With r²SCAN, we obtain for the (021) surface of CaRhSn2 (Cmcm) a work function of 3.49 eV.